Measurements on Cu2Se (fluorite, Fm-3m) find a band gap of 1.2 eV (300 K, direct, uncertain).
Task: estimate the PBEsol result for Cu2Se (Pn-3m, #224).
Answer: computed smallest valence-to-conduction band gap at the same k-point 1.645 eV